bixbyite Lu2O3 by r2SCAN, without spin-orbit coupling, over all directions → effective mass of electrons 0.45 mₑ
stannite Cu2ZnGeS4 by DFT (r2SCAN) → aa component of the lattice thermal conductivity tensor at 300 K (BTE with r2SCAN force constants) 9.66 W/mK, component of the lattice thermal conductivity tensor along b at 300 K (DFT-r2SCAN, BTE) 9.66 W/mK, lattice thermal conductivity along [001] at 300 K obtained by solving the BTE with r2SCAN force constants 8.29 W/mK, phonon MFP at 50% of cumulative κL at 300 K from the Boltzmann transport equation with r2SCAN 162.9 nm, mean κ_lat at 300 K with no phonon–isotope scattering (r2SCAN phonon BTE) 9.31 W/mK, four-phonon scattering rate of heat-carrying phonons normalized to their total rate at 300 K (Boltzmann equation, r2SCAN functional) 15.0 %
Bi2Mg4O9 in P-3c1 by hybrid DFT (HSE06) → magnetic moment per atom 0.0 Bohr magnetons per atom
silver subfluoride (Ag2F) in P-3m1 by r2SCAN+D4, with independent particles → Im(ñ) of the film at 193 nm 0.88, thin-film refractive index (n) at λ = 193 nm 1.69